La3TiSb5 [P6_3/mcm, hexagonal]
functional: r²SCAN+rVV10
mass per unit volume: 7.16 g/cc
ΔE vs. competing phases: -18 meV per atom
cohesive energy E_c: 4.69 eV/atom
DOS at E_F: 0.31 per eV per atom

Rb3MgH5 [Immm]
functional: DFT (r2SCAN)
mass per unit volume: 2.73 g/cc
cohesive energy E_c: 2.03 eV/atom

Mg4Rh3PtGa [Amm2]
functional: DFT (r2SCAN)
mass per unit volume: 8.11 g/cc
ΔE vs. competing phases: 20 meV per atom
cohesive energy E_c: 4.18 eV/atom
DOS at E_F: 0.23 per eV per atom

YSnI [P4/nmm]
functional: r²SCAN+rVV10
mass per unit volume: 6.34 g/cc
cohesive energy E_c: 4.16 eV/atom
DOS at E_F: 0.189 per eV per atom

MgScAlO4 [P2/m, monoclinic]
functional: DFT (r2SCAN)
mass per unit volume: 3.54 g/cc
ΔE vs. competing phases: 35 meV per atom
cohesive energy E_c: 6.35 eV/atom

NdEuNi3As4 [P4mm, tetragonal]
functional: DFT (r2SCAN)
mass per unit volume: 7.95 g/cc
ΔE vs. competing phases: 45 meV per atom
DOS at E_F: 0.65 per eV per atom

RhPbP [P4/nmm]
functional: DFT (r2SCAN)
mass per unit volume: 9.46 g/cc
ΔE vs. competing phases: 210 meV per atom
cohesive energy E_c: 4.20 eV/atom
DOS at E_F: 0.58 per eV per atom

YZr4Si3 [Ama2, orthorhombic], treated as non-magnetic
functional: DFT (r2SCAN)
mass per unit volume: 5.53 g/cc
cohesive energy E_c: 5.93 eV/atom
DOS at E_F: 0.452 per eV per atom